Computed values

Measurements on NbSn2 (Fddd) find a density of 8.08 g/cm³. NbSn2 (I4/mcm, tetragonal) was studied in r²SCAN, where its theoretical density equals 8.142 g/cc, its nearest-neighbor distance averaged over all atoms equals 2.903 angstrom, its lattice constant a equals 6.955 angstrom, its lattice constant c equals 5.571 angstrom and its closest interatomic contact involving tin equals 2.961 angstrom.
In the lab, SnS2 (α) shows a density of 4.5 g/cm³. SnS2 (R-3m, rhombohedral) was studied in r2SCAN+rVV10, where its theoretical density equals 3.932 g/cc, its nearest-neighbor distance averaged over all atoms equals 2.569 angstrom, its lattice constant a equals 3.651 angstrom and its Sn-site bond length averaged over the 6 nearest neighbours equals 2.569 angstrom.